Within r2SCAN+U, Mo2TaLiO6 (R3) is found to have a mh* (ab plane) of 9.0 m_0 and a hole effective mass along the c axis of 42 m_0. Within r²SCAN, orthorhombic scandium tungstate is found to have a b-axis hole effective mass of 5.5 m_0, a hole effective mass along the c axis of 5.8 m_0 and an a-axis hole effective mass of 11 m_0. OsBaO5 (Imm2) was studied in r²SCAN, where its a-axis hole effective mass equals 3.6 m_0, its b-axis hole effective mass equals 7.9 m_0 and its hole effective mass along the c axis equals 20 m_0. Within r²SCAN, GaCuSr2O3S (P4/nmm) is found to have a mh* (ab plane) of 0.87 m_0. Within r2SCAN+rVV10, NpIn2Br4Cl2 (C2/m) is found to have a hole effective mass mh* at 3° from [001] of 1.3 m_0, a b-axis hole effective mass of 1.9 m_0 and a hole effective mass at 3° from the normal to the bc plane of 5.6 m_0. Within r2SCAN+rVV10, Rh(NH3)3Cl3 (P21/m) is found to have a hole mass mh at 23 degrees from [101] of 3.6 m_0, a hole mass mh at 13 degrees from [10−1] of 5.0 m_0 and a b-axis hole effective mass of 7.7 m_0. Cd2MgAs2 (P-3m1) was studied in r²SCAN, where its mh* (ab plane) equals 0.71 m_0 and its hole effective mass along the c axis equals 0.38 m_0. scheelite-type lutetium orthovanadate was studied in r²SCAN, where its mh* (ab plane) equals 2.3 m_0 and its hole effective mass along the c axis equals 12 m_0. Within r²SCAN, Tl3BiPa2O9 (P-3m1) is found to have a mh* (ab plane) of 0.72 m_0 and a hole effective mass along the c axis of 0.71 m_0. YBr2F (P63/mmc) was studied in r2SCAN+rVV10, where its mh* (ab plane) equals 3.4 m_0 and its hole effective mass along the c axis equals 0.53 m_0. Within r2SCAN+rVV10, C26H19N3O6 (C2) is found to have a hole effective mass along the c axis of 0.99 m_0 and a b-axis hole effective mass of 19 m_0. Within r2SCAN+rVV10, PdSiSeS2 (C2/m) is found to have a mh* (10° from a) of 1.4 m_0, a b-axis hole effective mass of 2.6 m_0 and a m* of holes at 10° from the normal to (001) of 3.1 m_0. MgCa2BaSi2O8 (P-3) was studied in r²SCAN, where its mh* (ab plane) equals 14 m_0 and its hole effective mass along the c axis equals 3.0 m_0. Na2YWO8P (Ibca) was studied in r²SCAN, where its b-axis hole effective mass equals 9.6 m_0, its a-axis hole effective mass equals 14 m_0 and its hole effective mass along the c axis equals 24 m_0. Within r²SCAN, Ba3Nb2O18P4 (P-1) is found to have a m* of holes at 41° from the normal to (001) of 2.8 m_0, a mh* (41° from a) of 3.0 m_0 and an effective mass of holes at 20° to the b-axis of 14 m_0. BaBe2MnF8 (C2/m) was studied in r2SCAN+U, where its b-axis hole effective mass equals 14 m_0. Within r2SCAN+rVV10, POCl2F (P21/c) is found to have a b-axis hole effective mass of 7.5 m_0, a hole mass mh at 6 degrees from [10−1] of 14 m_0 and a hole mass mh at 4 degrees from [101] of 33 m_0. AlScY2O6 (P21/c) was studied in r²SCAN, where its m* of holes at 11° from the normal to (001) equals 0.92 m_0, its b-axis hole effective mass equals 3.4 m_0 and its mh* (11° from a) equals 4.4 m_0. Within r2SCAN+rVV10, Rb2Sc2ZrTe6 (C2/m) is found to have an a-axis hole effective mass of 0.24 m_0, a b-axis hole effective mass of 0.25 m_0 and a hole effective mass perpendicular to the ab plane of 9.4 m_0. Within r²SCAN, W2YNaO8 (I-4) is found to have a mh* (ab plane) of 2.5 m_0 and a hole effective mass along the c axis of 15 m_0. Within r²SCAN, V4CuO11 (Cm) is found to have a b-axis hole effective mass of 3.5 m_0 and a hole effective mass at 32° from the normal to the bc plane of 18 m_0. MoPaPb2O6 (C2/m) was studied in r2SCAN+U, where its mh* (14° from a) equals 1.4 m_0, its b-axis hole effective mass equals 3.7 m_0 and its m* of holes at 14° from the normal to (001) equals 4.7 m_0. Sr2P2Se6 (R-3) was studied in r2SCAN+rVV10, where its mh* (ab plane) equals 0.88 m_0 and its hole effective mass along the c axis equals 1.4 m_0. Ta2K3S11 (C2/c) was studied in r2SCAN+rVV10, where its hole effective mass mh* at 3° from [001] equals 14 m_0, its b-axis hole effective mass equals 29 m_0 and its hole effective mass at 3° from the normal to the bc plane equals 40 m_0. Ac2NSeBr (C2/m) was studied in r2SCAN+rVV10, where its b-axis hole effective mass equals 0.80 m_0 and its a-axis hole effective mass equals 7.3 m_0. Within r²SCAN, zinc silicate phase IV is found to have an a-axis hole effective mass of 3.5 m_0, a b-axis hole effective mass of 5.0 m_0 and a hole effective mass along the c axis of 11 m_0. Within r²SCAN, Tl3LiTe2S6 (C2/m) is found to have a hole mass mh at 13 degrees from [10−1] of 0.22 m_0, a b-axis hole effective mass of 0.50 m_0 and a hole mass mh at 6 degrees from [101] of 0.70 m_0. C14H14CuIN2O2 (Pc) was studied in r2SCAN+rVV10, where its b-axis hole effective mass equals 1.3 m_0 and its hole effective mass along the c axis equals 11 m_0. Within r²SCAN, ZrRbCs2OF5 (I4mm) is found to have a mh* (ab plane) of 48 m_0 and a hole effective mass along the c axis of 1.2 m_0. Within r2SCAN+rVV10, C19H14NP (P-1) is found to have a mh* (5° from a) of 9.3 m_0, a hole mass mh at 15 degrees from [01−1] of 21 m_0 and a hole mass mh at 18 degrees from [111] of 45 m_0. ZrPoO (P4/nmm) was studied in r2SCAN+rVV10, where its mh* (ab plane) equals 0.30 m_0 and its hole effective mass along the c axis equals 1.6 m_0. Within r2SCAN+rVV10, C11H9Cl2N3O4 (P-1) is found to have a hole effective mass mh* at 3° from [001] of 4.3 m_0 and a mh* (9° from a) of 6.2 m_0.